Calculated properties

Within r2SCAN+rVV10, Nd₂(XeF₂)₅(AsF₆)₆ (C2/m) is found to have an elastic tensor component C46 of -0.3 GPa.
Within DFT-r2SCAN, BiSc₂SbO₈ (Cmmm) is found to have an elastic tensor component C44 of 76.3 GPa, an elastic tensor component C55 of 111 GPa and an elastic tensor component C66 of 35.3 GPa.
Within DFT-r2SCAN, the scandium iron cobalt boride Sc₂FeCo₅B₂ (P4/mbm) is found to have an elastic tensor component C11 of 346 GPa, an elastic tensor component C12 of 113 GPa, an elastic tensor component C13 of 117 GPa, an elastic tensor component C33 of 334 GPa, an elastic tensor component C44 of 135 GPa and an elastic tensor component C66 of 126 GPa.
Within DFT-r2SCAN, La₂PtAg intermetallic (P2₁/m) is found to have an elastic tensor component C46 of 0.7 GPa.